DFT results

## Ta3Ge4Si2 [C222], (001) slab, film 6.7 angstroms in thickness
r2SCAN results
density of states within about 0.2 eV of the Fermi energy: 0.927 states/eV per atom

## Ta2MoCN2 [Amm2], (010) surface, 9.1 Å film
r2SCAN results
density of states within about 0.2 eV of the Fermi energy: 0.510 states/eV per atom

## Mo [Im-3m], (111) surface, 6.4 Å film
revPBE results
density of states within about 0.2 eV of the Fermi energy: 1.079 states/eV per atom

## Ni2InSb [Pmn2_1], (100) slab, film 7.6 angstroms in thickness
PBEsol results
density of states within about 0.2 eV of the Fermi energy: 0.545 states/eV per atom

## Au2SnTe3 [Imm2], (100) slab, film 9.1 angstroms in thickness
PBE results
density of states within about 0.2 eV of the Fermi energy: 0.574 states/eV per atom

## silver, (0001)-oriented film, thickness ≈ 12 Å, Cu substituted for the outermost Ag
BLYP results
density of states within about 0.2 eV of the Fermi energy: 0.317 states/eV per atom

## CoAg [P-6m2], (11-20) slab, film 6.7 angstroms in thickness
WC results
density of states within about 0.2 eV of the Fermi energy: 1.153 states/eV per atom
spin polarisation near the Fermi level: -75.74 %
maximum site-projected spin moment: 1.807 Bohr magnetons

## CoNi3 [I4/mmm], (100) slab, film 5.2 angstroms in thickness
PBEsol results
density of states within about 0.2 eV of the Fermi energy: 1.514 states/eV per atom
spin polarisation near the Fermi level: -76.07 %
maximum site-projected spin moment: 1.912 Bohr magnetons

## C38-type manganese aluminum germanide
PW91 results
density of states within about 0.2 eV of the Fermi energy: 0.502 states/eV per atom
spin polarisation near the Fermi level: -49.23 %
maximum site-projected spin moment: 1.761 Bohr magnetons
measured: ordered moment = 1.7 μB (Cu2Sb type, for Mn, M(I) site)

## Zr2CAl MAX phase [P63/mmc], (10-10) surface, 14.2 Å film
r2SCAN results
density of states within about 0.2 eV of the Fermi energy: 0.468 states/eV per atom

## MnFe3 [Cmmm], (010) slab, film 6.0 angstroms in thickness
PBE results
remark: doubtful
density of states within about 0.2 eV of the Fermi energy: 1.175 states/eV per atom
spin polarisation near the Fermi level: -25.13 %
maximum site-projected spin moment: 2.533 Bohr magnetons

## AlWMo [I4mm], (100) slab, film 6.5 angstroms in thickness
PBEsol results
density of states within about 0.2 eV of the Fermi energy: 0.806 states/eV per atom

## HfTa2C3 [I4/mmm], (001) slab, film 6.7 angstroms in thickness
PBEsol results
remark: doubtful
density of states within about 0.2 eV of the Fermi energy: 0.233 states/eV per atom

## CoNi2Si6 [Immm], (100) surface, 7.6 Å film
LDA results
remark: doubtful
density of states within about 0.2 eV of the Fermi energy: 0.250 states/eV per atom

## 3R-tantalum diselenide
r2SCAN+rVV10 results
density of states within about 0.2 eV of the Fermi energy: 0.743 states/eV per atom
Fermi velocity averaged over the Fermi surface: 2.837 10⁵ m/s

## AgTiGe, (10-10) film, about 12 Å thick (on the ordered crystal's own axes), with Pd for the outermost Ag
PBEsol results
density of states within about 0.2 eV of the Fermi energy: 0.801 states/eV per atom
spin polarisation near the Fermi level: 6.37 %
maximum site-projected spin moment: 0.657 Bohr magnetons

## calcium disilicide, (11-20)-oriented film, thickness ≈ 12 Å, Sr substituted for the outermost Ca
PBEsol+D3(BJ) results
density of states within about 0.2 eV of the Fermi energy: 0.220 states/eV per atom

## CoAl6 [I4/mmm]
optB88-vdW results
density of states within about 0.2 eV of the Fermi energy: 0.433 states/eV per atom

## zirconium disilicide, (001)-oriented film, thickness: approx. 9 Å
PBE results
density of states within about 0.2 eV of the Fermi energy: 0.384 states/eV per atom

## RhCo [R-3m], (10-10) surface, 4.6 Å film
PBE results
density of states within about 0.2 eV of the Fermi energy: 1.466 states/eV per atom
spin polarisation near the Fermi level: -29.06 %
maximum site-projected spin moment: 2.007 Bohr magnetons

## NiCu6, (001)-oriented film, roughly 8 Å in thickness, a {311} face of the cubic parent, outermost copper substituted with silver
WC results
density of states within about 0.2 eV of the Fermi energy: 0.419 states/eV per atom

## manganese bismuth [P6_3/mmc]
WC results
density of states within about 0.2 eV of the Fermi energy: 0.511 states/eV per atom
spin polarisation near the Fermi level: 3.61 %
maximum site-projected spin moment: 3.418 Bohr magnetons
measured: ordered moment = 3.95 μB (NiAs type, for Mn, neutron diffraction)

## lanthanum dicarbide, (001)-oriented film, thickness: approx. 13 Å
PBE results
density of states within about 0.2 eV of the Fermi energy: 0.348 states/eV per atom

## SrPdCdGa2 [P4/nmm]
PBEsol results
remark: doubtful
density of states within about 0.2 eV of the Fermi energy: 0.492 states/eV per atom

## TiCoCuAl [P4mm]
PW91 results
density of states within about 0.2 eV of the Fermi energy: 0.696 states/eV per atom
Fermi velocity averaged over the Fermi surface: 3.011 10⁵ m/s

## V3B2 [P4/mbm], (100) surface, 5.7 Å film
LDA results
density of states within about 0.2 eV of the Fermi energy: 0.948 states/eV per atom

## Ta4SeS [P4mm], 2D slab, 2 monolayers
PBE+D3(BJ) results
density of states within about 0.2 eV of the Fermi energy: 0.562 states/eV per atom

## bcc potassium, (111) slab, film 21.4 angstroms in thickness
r2SCAN results
density of states within about 0.2 eV of the Fermi energy: 0.830 states/eV per atom

## cobalt monogermanide [Pm-3m], (110) slab, film 10.2 angstroms in thickness
PBEsol results
density of states within about 0.2 eV of the Fermi energy: 0.652 states/eV per atom
spin polarisation near the Fermi level: -3.15 %
maximum site-projected spin moment: 0.626 Bohr magnetons

## RuIr [P4/mmm], (110) surface, 9.6 Å film
PBE results
density of states within about 0.2 eV of the Fermi energy: 1.331 states/eV per atom

## nickel disilicide [I4/mcm]
PBEsol results
density of states within about 0.2 eV of the Fermi energy: 0.301 states/eV per atom

## CoNiGeSi [P21/m]
LDA results
density of states within about 0.2 eV of the Fermi energy: 0.409 states/eV per atom